When H2 adsorbed on a full inhibitor layer of acetic acid (bound by AcOH + OH* → C2H3O2* + H2O; 3.9 per nm²) on amorphous Ta$_{2}$O$_{5}$ film surface with an areal OH density of 4.7/nm² (1.27 nm² periodic slab model) is calculated with transition-state theory on optB88-vdW//r2SCAN+rVV10 (remark: r2SCAN+rVV10 missed its lab check on layers' densities and losses; one patch of a glass that a learned potential made; the reference surface relaxed to a lower form; the slab has a lower form), the Arrhenius E$_{des}$ for intact molecular desorption at 250 °C is 0.03 eV, the log10 of the molecular desorption rate constant in s⁻¹ at 150 °C is 12.5, the log10 of the molecular desorption rate constant in s⁻¹ at 250 °C is 12.6, the log10 of the molecular desorption rate constant in s⁻¹ at 350 °C is 12.6 and the log10 of the molecular desorption rate constant in s⁻¹ at 450 °C is 12.6.
We ran transition-state theory on r2SCAN+rVV10 on MoCl5 adsorbed on a full inhibitor layer of hexafluoroacetylacetone (enol) (bound by Hhfac + NH2* → C5HO2F6* + NH3; 1.7 per nm²) on a-Si$_{3}$N$_{4}$ with an areal density of 4.3 per nm² for NH$_{2}$ and 4.3 per nm² for NH (1.16 nm² periodic slab model) (remark: not checked against measurements; one patch of a glass that a learned potential made; the slab has a lower form; with estimated vibrations) and found that its Arrhenius E$_{des}$ for intact molecular desorption at 400 °C is 0.51 eV, its log10 of the pre-exponential factor for molecular desorption in s⁻¹ at 400 °C is 16.5, its log10 of the molecular desorption rate constant in s⁻¹ at 250 °C is 11.6 and its log10 of the molecular desorption rate constant in s⁻¹ at 400 °C is 12.7.
When butanethiol adsorbed on aminated monoclinic HfO$_{2}$(001) with 3.8 × 10¹⁴ cm⁻² bridging NH$_{2}$ and 3.8 × 10¹⁴ cm⁻² bridging OH (1.06 nm² periodic slab model) is calculated with transition-state theory on r2SCAN+rVV10 (remark: not checked against measurements; the slab has a lower form), the Arrhenius E$_{des}$ for intact molecular desorption at 250 °C is 0.74 eV, the log10 of the pre-exponential factor for molecular desorption in s⁻¹ at 250 °C is 17.7, the log10 of the molecular desorption rate constant in s⁻¹ at 150 °C is 8.9, the log10 of the molecular desorption rate constant in s⁻¹ at 250 °C is 10.6, the log10 of the molecular desorption rate constant in s⁻¹ at 350 °C is 11.7 and the log10 of the molecular desorption rate constant in s⁻¹ at 450 °C is 12.5.
We ran transition-state theory on HSE06-D3(BJ)//r2SCAN+rVV10 on tricarbonyl(trimethylenemethane)ruthenium adsorbed on a full inhibitor layer of butyltrihydroxysilane (bound by Si(nBu)(OH)3 + H* → SiC4H11O2* + H2O; 2.8 per nm²) on amorphous SiO$_{2}$ film surface with an areal OH density of 4.1/nm² (1.45 nm² periodic slab model) (remark: not checked against measurements; one patch of a glass that a learned potential made; the slab has a lower form; with estimated vibrations) and found that its Arrhenius E$_{des}$ for intact molecular desorption at 250 °C is 0.56 eV, its log10 of the molecular desorption rate constant in s⁻¹ at 150 °C is 10.9, its log10 of the molecular desorption rate constant in s⁻¹ at 250 °C is 12.2 and its log10 of the molecular desorption rate constant in s⁻¹ at 350 °C is 13.0.
When tricarbonyl(trimethylenemethane)ruthenium adsorbed on a full inhibitor layer of pyridine (bound by pyridine → pyridine*; 2.5 per nm²), less one molecule per cell, on clean Ru(0001) (1.57 nm² periodic slab model) is calculated with transition-state theory on optB88-vdW//r2SCAN+rVV10 (remark: not checked against measurements; with estimated vibrations), the Arrhenius E$_{des}$ for intact molecular desorption at 250 °C is 2.31 eV, the log10 of the molecular desorption rate constant in s⁻¹ at 150 °C is -9.3, the log10 of the molecular desorption rate constant in s⁻¹ at 250 °C is -4.0 and the log10 of the molecular desorption rate constant in s⁻¹ at 350 °C is -0.5.
We ran transition-state theory on optB88-vdW//r2SCAN+rVV10 on tetrakis(dimethylamido)hafnium adsorbed on a full inhibitor layer of 1,3-diisopropylimidazol-2-ylidene (bound by IiPr → C9H15N2* + ½ H2; 1.3 per nm²) on bare W(110) (1.48 nm² cell) (remark: not checked against measurements; the reference layer relaxed to a lower form; with estimated vibrations) and found that its Arrhenius E$_{des}$ for intact molecular desorption at 250 °C is 1.13 eV, its log10 of the molecular desorption rate constant in s⁻¹ at 150 °C is 5.6, its log10 of the molecular desorption rate constant in s⁻¹ at 250 °C is 8.2 and its log10 of the molecular desorption rate constant in s⁻¹ at 350 °C is 9.9.
When SiH2Cl2 adsorbed on bare Ge(100) slab with buckled Ge–Ge dimers in p(2×2) periodicity (1.28 nm² periodic slab model) is calculated with transition-state theory on r2SCAN+rVV10, the Arrhenius E$_{des}$ for intact molecular desorption at 250 °C is 0.41 eV, the log10 of the pre-exponential factor for molecular desorption in s⁻¹ at 250 °C is 16.0, the log10 of the molecular desorption rate constant in s⁻¹ at 150 °C is 11.1, the log10 of the molecular desorption rate constant in s⁻¹ at 250 °C is 12.1, the log10 of the molecular desorption rate constant in s⁻¹ at 350 °C is 12.7 and the log10 of the molecular desorption rate constant in s⁻¹ at 450 °C is 13.1.
We ran transition-state theory on r2SCAN+rVV10 on H2 adsorbed on Cu2O(100) with 5.6 bridging OH per nm² (a model of copper's native oxide), carrying the product of O-H* + RuO4 → O-RuO3(OH)* (1.43 nm² periodic slab model) (remark: not checked against measurements; the precursor's own reaction is doubtful) and found that its Arrhenius E$_{des}$ for intact molecular desorption at 250 °C is 0.01 eV, its log10 of the pre-exponential factor for molecular desorption in s⁻¹ at 250 °C is 13.0, its log10 of the molecular desorption rate constant in s⁻¹ at 150 °C is 12.9, its log10 of the molecular desorption rate constant in s⁻¹ at 250 °C is 12.9, its log10 of the molecular desorption rate constant in s⁻¹ at 350 °C is 12.9 and its log10 of the molecular desorption rate constant in s⁻¹ at 450 °C is 12.9.
When bis(ethylbenzene)molybdenum adsorbed on a full inhibitor layer of aniline (bound by aniline → C6H6N* + ½ H2; 2.6 per nm²), less one molecule per cell, on clean Mo(110) (1.54 nm² periodic slab model) is calculated with transition-state theory on rev-vdW-DF2//r2SCAN+rVV10 (remark: not checked against measurements; a structure isn't fully relaxed; with estimated vibrations), the Arrhenius E$_{des}$ for intact molecular desorption at 250 °C is 1.44 eV, the log10 of the molecular desorption rate constant in s⁻¹ at 150 °C is 1.9, the log10 of the molecular desorption rate constant in s⁻¹ at 250 °C is 5.2 and the log10 of the molecular desorption rate constant in s⁻¹ at 350 °C is 7.4.
When (cyclopentadienyl)trimethoxohafnium adsorbed on hydroxylated m-ZrO$_{2}$($\bar{1}$11) with 4.5 bridging OH/nm² (1.33 nm² periodic slab model) is calculated with transition-state theory on HSE06-D3(BJ)//r2SCAN+rVV10 (remark: not checked against measurements; includes a rearrangement of the surface), the Arrhenius E$_{des}$ for intact molecular desorption at 250 °C is 3.63 eV, the log10 of the molecular desorption rate constant in s⁻¹ at 150 °C is -19.5, the log10 of the molecular desorption rate constant in s⁻¹ at 250 °C is -11.2, the log10 of the molecular desorption rate constant in s⁻¹ at 350 °C is -5.6 and the log10 of the molecular desorption rate constant in s⁻¹ at 450 °C is -1.5.
When MoF6 adsorbed on a full inhibitor layer of acetic acid (bound by AcOH + OH* → C2H3O2* + H2O; 5.4 per nm²), less one molecule per cell, on amorphous Al2O3 with 7.2 OH per nm² (1.11 nm² cell) is calculated with transition-state theory on optB88-vdW//r2SCAN+rVV10 (remark: not checked against measurements; one patch of a glass that a learned potential made; the reference layer relaxed to a lower form; the slab has a lower form; with estimated vibrations), the Arrhenius E$_{des}$ for intact molecular desorption at 400 °C is 0.50 eV, the log10 of the molecular desorption rate constant in s⁻¹ at 250 °C is 10.5, the log10 of the molecular desorption rate constant in s⁻¹ at 400 °C is 11.6 and the log10 of the molecular desorption rate constant in s⁻¹ at 550 °C is 12.2.
When (ethylcyclopentadienyl)(pyrrolyl)ruthenium adsorbed on amorphous TiO2 with 4.1 OH per nm² (1.46 nm² cell) is calculated with transition-state theory on r2SCAN+rVV10 (remark: not checked against measurements; one patch of a glass that a learned potential made), the Arrhenius E$_{des}$ for intact molecular desorption at 250 °C is 1.64 eV, the log10 of the pre-exponential factor for molecular desorption in s⁻¹ at 250 °C is 18.9, the log10 of the molecular desorption rate constant in s⁻¹ at 150 °C is -0.6, the log10 of the molecular desorption rate constant in s⁻¹ at 250 °C is 3.1, the log10 of the molecular desorption rate constant in s⁻¹ at 350 °C is 5.7 and the log10 of the molecular desorption rate constant in s⁻¹ at 450 °C is 7.5.
We ran transition-state theory on rev-vdW-DF2//r2SCAN+rVV10 on aniline adsorbed on bare WC(0001), ending in W (0.88 nm² periodic slab model) (remark: not checked against measurements) and found that its Arrhenius E$_{des}$ for intact molecular desorption at 250 °C is 3.13 eV, its log10 of the molecular desorption rate constant in s⁻¹ at 150 °C is -17.8, its log10 of the molecular desorption rate constant in s⁻¹ at 250 °C is -10.7, its log10 of the molecular desorption rate constant in s⁻¹ at 350 °C is -5.9 and its log10 of the molecular desorption rate constant in s⁻¹ at 450 °C is -2.4.
When RuO4 adsorbed on a full inhibitor layer of CF3COOH (bound by CF3COOH → C2O2F3* + ½ H2; 6.1 per nm²), less one molecule per cell, on clean Cu(111) (1.48 nm² periodic slab model) is calculated with transition-state theory on optB88-vdW//r2SCAN+rVV10 (remark: not checked against measurements; the inhibitors move aside, over an unknown barrier; with estimated vibrations), the Arrhenius E$_{des}$ for intact molecular desorption at 250 °C is 2.60 eV, the log10 of the molecular desorption rate constant in s⁻¹ at 150 °C is -13.9, the log10 of the molecular desorption rate constant in s⁻¹ at 250 °C is -8.0 and the log10 of the molecular desorption rate constant in s⁻¹ at 350 °C is -4.0.
We ran transition-state theory on rev-vdW-DF2//r2SCAN+rVV10 on aniline adsorbed on clean (010) surface of orthorhombic NiSi (Pnma, b < a and b < c) (1.13 nm² periodic slab model) (remark: not checked against measurements; the slab has a lower form) and found that its Arrhenius E$_{des}$ for intact molecular desorption at 250 °C is 1.89 eV, its log10 of the molecular desorption rate constant in s⁻¹ at 150 °C is -2.4, its log10 of the molecular desorption rate constant in s⁻¹ at 250 °C is 1.9, its log10 of the molecular desorption rate constant in s⁻¹ at 350 °C is 4.8 and its log10 of the molecular desorption rate constant in s⁻¹ at 450 °C is 6.9.